Simulation summary

| crystal | case | method | remark | result |
|---|---|---|---|---|
| a free-standing (100) film of 6 cation layers cut from non-polar orthorhombic (Pbcn) HfO2 | indexed on a 4.9 × 5.7 × 5.2 Å cell, with 1 × (O replaced by 2 F) on each face per 30 Å² cell | HSE06 on r²SCAN+rVV10 geometries | this method missed its lab check; the k-mesh can miss a band edge | ionisation energy (from the bulk band edge, mean of both faces) 9.65 eV |
| Si(100) 2×1 with both atoms of every dimer bearing one H | etch step (*O)2(*SiH)SiH + H2O2(g) → (*O)2SiH(OH) + *SiH(OH) (H2O2 breaking the Si-Si dimer bond; O inserted in two of its back bonds), 1.18 nm² slab cell | HSE06-D3(BJ)//r²SCAN+rVV10 | r2SCAN+rVV10 missed its lab check on barriers; a lower path may exist; its electronic state is in doubt | activation barrier (from the adsorbed state) 1.68 eV; transition-state energy (relative to the separated reactants) 1.41 eV; reverse barrier 7.26 eV; overall barrier (largest rise from any state to a later one) 1.68 eV |
| RhBr3⁺ + Br + 2e⁻ channel in electron ionization of gaseous RhBr4 | - | ωB97M-V//ωB97X-D3(BJ) | not checked against measurements; a ground state's spin is unsure | thermochemical threshold energy at 0 K 11.11 eV |
| aqueous half-reaction [Ce(OH)4(H2O)2] + H⁺ + e⁻ ⇌ [Ce(OH)3(H2O)3] | - | r²SCAN-D4/SMD//B3LYP-D4 with 12 explicit outer waters | the method's mean absolute error on like measurements is 0.30 V; Ce's f orbital was held fixed, which can move it by several kJ/mol | standard reduction potential vs SHE 0.61 V |
| a-In-Zn-O (cation ratio In:Zn = 1:1) | O atom (of a hydroxyl; neighbours In at 2.15 Å (which has 6 O), In at 2.24 Å (5 O), In at 2.36 Å (6 O); H at 1.065 Å; 1.06 Å from the defect) at interstitial H (charge +1; as a hydroxyl; nearest metals In at 2.6 Å, In at 2.6 Å, In at 2.7 Å, In at 2.8 Å and In at 2.8 Å) | LAK on r²SCAN geometries | such values missed their lab check; a learned potential made the glass; includes a lasting rearrangement of the glass | quadrupole coupling C_Q of ¹⁷O 2.12 MHz; field-gradient asymmetry η 0.61 |
| atomic neon (one atom) on free-standing perfect graphene | - | r²SCAN+rVV10 | r2SCAN+rVV10 missed its lab check on the few such cases measured; bonds of the sheet break open | energy relative to the free gas (at the transition state for passing through) 15.58 eV; barrier to pass through the sheet from its physisorption well 15.64 eV |
| amorphous Al2O3 surface bearing 7.2 OH groups per nm² | reaction SiMe2Cl2 → SiMe2Cl* + Cl* (SiMe2Cl2 = dichlorodimethylsilane), at a gas pressure of 10 Pa, in a 1.11 nm² simulation cell | transition-state theory on optB88-vdW//r²SCAN+rVV10 | r2SCAN+rVV10 missed its lab check on sticking probabilities; a lower path may exist; one patch of a glass that a learned potential made; the slab has a lower form; with estimated vibrations | log10 of the rate constant of the reaction from the adsorbed state in s⁻¹ (250 °C) 1.2 |
| the Ti adatom on Si-terminated C54 TiSi2(111) | top atoms shifted to the lowest form found in the cut's own cell, with a the shortest axis and c the longest | PBEsol | the same calculation in r2SCAN missed its lab check on pure metals' adatoms; a lower path may exist; the path runs obliquely to this direction | migration barrier (along [-110]) 1.86 eV; activation energy of diffusion, formation plus migration (along [-110], stoichiometric crystal at 300 °C) 2.64 eV; migration barrier (across [-110]) 1.86 eV; activation energy of diffusion, formation plus migration (across [-110], stoichiometric crystal at 300 °C) 2.64 eV |